1. reaction Rh(acac)(cod)* + H* → Rh(cod)* + Hacac* on Rh(111) precovered with 10.2 H per nm², 1.57 nm² cell, Hacac: acetylacetone (enol), acac: acetylacetonate, cod: 1,5-cyclooctadiene: harmonic transition-state theory on optB88-vdW//rev-vdW-DF2 (remark: the same calculation in rev-vdW-DF2 missed its lab check on clean surfaces' barriers; the barrier may be too low, as DFT didn't follow the whole path; DFT didn't follow the whole path; may be too fast, as any rise to the separated fragments isn't counted) log10 of the forward rate constant in s⁻¹ at 200 °C, per site at unit coverages 1.6, log10 of the forward rate constant in s⁻¹ at 300 °C, per site at unit coverages 3.8, log10 of the forward rate constant in s⁻¹ at 400 °C, per site at unit coverages 5.5
2. amorphous HfO2 with 6.7 OH per nm², etch step HF(g) → F (on 1 Hf) + H (on 1 O) (HF splitting its H-F bond, starting over Hf and O), 1.19 nm² cell: r2SCAN+rVV10 (remark: one patch of a glass that a learned potential made) F-H separation at the saddle point (bond broken in the reaction) 1.03 Å, ω_imag at the TS, lower bound on its absolute value 81 cm⁻¹
3. amorphous Ga2O3, O atom (bonded to 3 Ga; 3.19 Å from the defect) at interstitial H (charge +1; as a hydroxyl; nearest metals Ga at 2.4 Å, Ga at 2.5 Å, Ga at 3.0 Å, Ga at 3.3 Å and Ga at 3.4 Å): DFT (r2SCAN) (remark: not checked against measurements; a learned potential made the glass; without the cell's charged background, about 0.2 eV higher per unit of positive charge; with the core hole its sign may differ) O 1s binding energy shift in the initial-state approximation, relative to the O mean in the pristine film 0.49 eV, initial-state ΔBE(O 1s) vs. the same atom without the defect 0.25 eV
4. In-Ga-Zn oxide (amorphous, 3:2:1 metal atomic ratio), O atom (bonded to 2 In, 1 Ga and 1 Zn; 2.51 Å from the defect) at interstitial H (charge +1; as a hydroxyl; nearest metals In at 2.6 Å, Ga at 2.6 Å, In at 2.8 Å, In at 3.1 Å and In at 3.1 Å): HSE06 on r2SCAN geometries (remark: such values missed their lab check; a learned potential made the glass; includes a lasting rearrangement of the glass) C_Q(¹⁷O) 4.99 MHz